Simulation summary

Ga2IrRuY (I-4m2); PBEsol+SOC; theoretical VBM–CBM gap: 0.0 eV
Al2GaV3Zn6 (C2/m), -2.25% (001) biaxial strain; r2SCAN; average volume per atom: 13 Å³/atom
ScAgSe2 (P-421m); PBEsol (remark: without LO-TO splitting); maximum zone-center phonon frequency (no LO-TO splitting): 221 1/cm
Mg2HgZn5Se8 (P3m1), +3% uniaxial strain along [11-20]; r2SCAN (remark: without LO-TO splitting); maximum zone-center phonon frequency (no LO-TO splitting): 333 1/cm
Sr3Ga2SnGe (Imm2); PET-OMAD-S (machine-learned potential) (remark: without LO-TO splitting); maximum zone-center phonon frequency (no LO-TO splitting): 249 1/cm
AgGaHf (P-6m2), at the lattice parameters of HfPdGa; PET-OMAD-S (machine-learned potential) (remark: without LO-TO splitting); maximum zone-center phonon frequency (no LO-TO splitting): 247 1/cm
Ba4OTe3 (Pm-3m); r2SCAN (remark: doubtful: the cell and its end members may not have kept one structure); ΔH_mix relative to BaO (Fm-3m) and BaTe (Fm-3m): 337.1 meV/atom
MgHgS2 (I-42d); PET-MAD-S 1.6 (machine-learned potential); K_0: 56 GPa
Ca2SrTe3 (P-3m1); optB88-vdW; average volume per atom: 34 Å³/atom
CsLi2RbSe2 (P4mm); PBEsol; theoretical lowest direct band-gap energy E_dir: 2.437 eV
C3GeSi4 (I-42m); PBEsol (remark: without LO-TO splitting); maximum zone-center phonon frequency (no LO-TO splitting): 736 1/cm
Al3Hf2Ti2 (P6/mmm); WC; electronic density of states near the Fermi level (within about 0.4 eV): 0.601 states/eV per atom